Calculated properties

[r2SCAN] amorphous InGaZnO4, O atom (bonded to 1 In and 3 Zn; 3.26 Å from the defect) at interstitial H (charge -1; as H on metal; nearest metals In at 1.9 Å, Ga at 2.0 Å, Zn at 2.6 Å, Ga at 3.1 Å and Zn at 3.4 Å) (remark: such values missed their lab check; a learned potential made the glass; usually not the lowest form at this charge): electric quadrupole coupling constant C_Q of the O-17 nucleus = 1.23 MHz, ηQ = 0.14